DFT (r2SCAN) gives an added nitrogen atom in amorphous Ta4N5 (in one cell, at the most stable site, with nearby atoms Ta 1.98, Ta 1.99, Ta 2.05, Ta 2.07 Å away, without zero-point energy) (remark: not checked against measurements; a learned potential made the glass) an energy change per atom on dissolving from N2 gas into the most stable site of -1.78 eV.
PBEsol on HSE06 geometries predicts that the model's 4 O atoms bonded to two Hf in the amorphous HfO2 in a stack of Al-doped HfO2/SiO2 gate stack on Si(001) (remark: atoms' shifts narrowly missed their lab check; one small model of the interface; includes this model's interface dipole) has a mean O 1s binding energy shift in the initial-state approximation with respect to the average line position within the amorphous SiO2 on top of the channel of -0.05 eV, a minimum initial-state O 1s core-level shift relative to the mean binding energy inside the amorphous SiO2 on the top surface of the channel of -0.12 eV and an initial-state shift of the oxygen 1s binding energy (highest value, relative to the mean inside the amorphous SiO2 on the channel's upper face) of 0.01 eV.
r²SCAN+rVV10 predicts that GaN in the zinc blende structure with magnesium occupying 6.25% of the cation sites and compensating vacancies at 2.08% of the nitrogen sites (stress-free, one quasi-random Ga45Mg3N47 cell) has a CN_eff(Ga) of 3.9, a mean bond length around Ga of 1.943 angstrom, a CN_eff(Mg) of 3.3, a mean bond length around Mg of 1.996 angstrom, a CN_eff(N) of 4.0 and a mean bond length around N of 1.946 angstrom.
rev-vdW-DF2 predicts that WO3/W(110) has a shortest adsorbate-surface W-W bond length of 2.58 angstrom, a shortest O-W distance (adsorbate O, surface W) of 1.97 angstrom and a longest W–O bond in the adsorbed species of 1.93 angstrom.